Compound  Space group  Case  Theory  Remark  Result
a-In-Zn-O (cation ratio In:Zn = 1:3)  -  O atom (neighbours Zn at 2.01 Å (which has 4 O), Zn at 2.01 Å (5 O), In at 2.09 Å (5 O), Zn at 2.10 Å (4 O)), melt-quench model no. 6, without defects, 1 eV smearing, energy calibration from the experimental ZnO peak position  LAK with a full core hole on r2SCAN geometries  such values missed their lab check; a learned potential made the glass  onset of the O K-edge absorption (where the cross-section reaches 0.25 Mb) 531.54 eV; centroid of the O K-edge absorption (over 528 to 548 eV) 538.57 eV; peak energy of the O K-edge absorption (1st of 5 peaks) 534.8 eV; peak energy of the O K-edge absorption (2nd of 5 peaks) 537.0 eV; peak energy of the O K-edge absorption (3rd of 5 peaks) 542.4 eV; peak energy of the O K-edge absorption (4th of 5 peaks) 544.4 eV
aminated monoclinic HfO2(001) (bridging NH2: 3.8 nm⁻², bridging OH: 3.8 nm⁻²)  -  S atom (bonded to 2 H, and to Hf of the surface; donating an H bond to O) of intact adsorbed H2S, coverage 0.95 × 10¹⁴ cm⁻²  r2SCAN on r2SCAN+rVV10 geometries  the surface is metastable, as it has a lower form  Bader charge of S (ground state) -0.11 e; Bader charge of S (with the core hole, counting its charge) -0.11 e; adsorbate's gain of Bader electrons with the core hole (which overstates the charge transfer) 0.22
an As vacancy with added 2 F near the interface of Al2O3 on cation-terminated In0.5Ga0.5As(001)  -  2.0 Å into the In0.5Ga0.5As from interface 1, the upper cation-terminated (001) face of In0.5Ga0.5As against Al2O3  DFT (r2SCAN)  one site in one model; includes a wider rearrangement of the stack; not checked against measurements  binding energy (positive if bound) relative to 2 free F atoms (charge +1 before and after) 9.63 eV; binding energy (positive if bound) relative to 2 free F atoms (charge 0 before and after) 9.17 eV; binding energy (positive if bound) relative to 2 free F atoms (charge -1 before and after) 9.36 eV; binding energy (positive if bound) relative to 2 free F atoms (Fermi level at the VBM of In0.5Ga0.5As) 9.63 eV; binding energy (positive if bound) relative to 2 free F atoms (Fermi level at mid-gap of In0.5Ga0.5As) 9.63 eV; binding energy (positive if bound) relative to 2 free F atoms (Fermi level at the CBM of In0.5Ga0.5As) 9.63 eV
hydroxylated (001) surface of monoclinic ZrO2, with bridging OH at 7.5 nm⁻²  -  etch step *Zr + *OH + HF(g) + HF(g) → *Zr-F + HF(g) + H2O(g) (HF turning OH into H2O, with a second HF as the proton's relay), periodic slab with a lateral area of 1.07 nm²  rev-vdW-DF2//r2SCAN+rVV10  not checked against measurements; a better way to the gas may need less  desorption energy of both gaseous products 1.77 eV
wurtzite aluminium nitride  P6_3mc  Sc–N complex (Sc_Al–N_i), charge 0, spin 1/2, about Cs symmetry, nucleus: Al with 4 N at 1.81 to 1.87 Å, 1.81 Å from the atom with the most spin, mean of 2 alike  DD-PBE0 on HSE06 geometries  -  quadrupole coupling eQVzz/h of ²⁷Al 5.11 MHz; net spin on the atom (in its Voronoi cell) 0.024 electrons
zinc-blende indium monophosphide  F-43m  Cd–Cd complex (Cd_In–Cd_In), charge -1, spin 1/2, about C2v symmetry, nucleus: P with 4 In at 2.56 to 2.57 Å, 8.34 Å from the atom with the most spin, mean of 2 alike  PBEsol on HSE06 geometries  probably depends on the cell's size; the isotropic part lacks core polarization; in a test radical the isotropic part was over 25% off the all-electron value  isotropic ³¹P hyperfine coupling a 8.02 MHz; axial ³¹P hyperfine coupling b (A∥ = a + 2b) 9.74 MHz
otherwise adsorbate-free GaSb(110) surface  -  reaction H2(g) + CH3* → H* + CH4(g) (exchange with a surface group; the molecule's H atom bonds to the surface group's C atom, and the rest of the molecule stays on the surface) at a surface Ga atom, adjacent Sb-H group, surface supercell of 1.58 nm²  transition-state theory on rev-vdW-DF2//r2SCAN+rVV10  not checked against measurements  log10 of the rate of crossing the barrier in s⁻¹ (from the gas at 1 Torr, per free site, 400 °C) -7.0; log10 of the rate of crossing the barrier in s⁻¹ (from the gas at 1 Torr, per free site, 550 °C) -5.1; log10 of the rate of crossing the barrier in s⁻¹ (from the gas at 1 Torr, per free site, 700 °C) -3.8
reaction Ru(tmm)(CO)3* → Ru(CO)3* + tmm* on Al-terminated RuAl(100) precovered with 3.1 CH3CH(CH2)CH3 per nm²  -  1.61 nm² cell, tmm: trimethylenemethane  optB88-vdW//rev-vdW-DF2  the same calculation in rev-vdW-DF2 missed its lab check on clean surfaces' barriers; only an estimate, as no saddle converged; the clean surface's value is doubtful  energy of the transition state less that on the clean surface, both relative to the gas 2.96 eV
C-type yttrium sesquioxide  -  Fe hopping between interstitial positions, path: the lowest for long-range travel, charge +3  DFT-PBEsol  not checked against measurements  migration barrier 1.22 eV; migration volume (positive if pressure raises the barrier) -2.3 Å³
B4 zinc monoxide  -  Fe interstitial, defect charge +3, spin magnetic moment 5 μB  r2SCAN + T-matrix  not checked against measurements; the defect's scattering is probably a little low; a charged defect's resonance can depend on the cell's size; leaves out scattering by the defect's spin or reorientation  lowest resonant phonon-scattering frequency (sharp or broad, from the scattering phase shifts) 1.6 THz
a C dangling bond (backed by three Si) near the interface of SiO2 on the polar faces of 4H-SiC (model 4)  -  0.7 Å into the 4H-SiC from interface 2, the C face, (000-1), of 4H-SiC against SiO2, total charge 0, reaction: C• + H2 → C-H + H  RPBE  one path at one site in one model; the same calculation in HSE06 missed its lab check  energy of the initial state relative to the neutral dangling bond alone and H2 in the gas 0.25 eV; energy of the transition state relative to the neutral dangling bond alone and H2 in the gas 0.71 eV; energy of the final state relative to the neutral dangling bond alone and H2 in the gas 0.49 eV; reaction energy from separated reactants to separated products 0.32 eV
SiH2I2(ads) → SiHI2(ads) + H(ads) on NbSi2(10-12) (Si termination, Cl precoverage 9.1 nm⁻²)  -  simulation cell of 1.53 nm² in the surface plane  harmonic transition-state theory on optB88-vdW//rev-vdW-DF2  the same calculation in rev-vdW-DF2 missed its lab check on clean surfaces' barriers; the layer has a lower arrangement that the search missed; the surface itself rearranges; counts from the reactant's rearranged layer; the top may be too high, as its layer is in a higher form than the reactant's; the search may have missed a lower arrangement of the layer; may include a further rebuilding of the surface  log10 of the reaction probability per collision from the gas (300 °C, if the layer doesn't block it) -15.3
heavily Hf-doped GaN (P6₃mc) at a doping level of 6.1×10²⁰ cm⁻³ (1.39% of Ga replaced)  -  periodic dopants in the neutral charge state, lattice vectors of the r2SCAN-relaxed undoped host  DFT (r2SCAN)  not checked against measurements  change from spin-orbit coupling in the Fermi level's depth in the band (undoped host with as many electrons in rigid bands) 0.000 eV
two GaSe-type Ga2SSe layers, S-Ga-Ga-Se (from the bottom) on Se-Ga-Ga-S (from the bottom), AbbA BccB stacked  -  bottom-up stacking notation, uppercase anions  DFT (LDA)  not checked against measurements  interlayer spacing between the facing atomic planes 2.974 Å; electrostatic potential step (vacuum above minus below) -15.3 mV; interlayer shear mode of rigid layers 16.3 cm-1; interlayer breathing mode of rigid layers 27.3 cm-1; mean electrostatic potential at the upper layer's atoms minus the lower's -17.3 mV
amorphous HfO2 on amorphous In3GaZn2O8  -  In atom (bonded to 5 O at 2.02 to 2.20 Å; 2.9 Å from the defect's centre; 1.1 Å into the amorphous In3GaZn2O8 from the interface) at interstitial O (charge 0; 1.0 Å into the amorphous HfO2 from the interface) in a stack  hybrid DFT (HSE06)  one small model of the interface  intrinsic-atomic-orbital (IAO) charge of In (ground state) 1.20 e
gas-phase CH4 activation by IrH(PF3)3 through oxidative addition to yield IrH2(CH3)(PF3)3  -  -  r2SCAN-D4//ωB97X-D3(BJ)  the same calculation in ωB97M-V missed its lab check on transition metals' reaction enthalpies  reaction enthalpy at 298 K -31.9 kJ/mol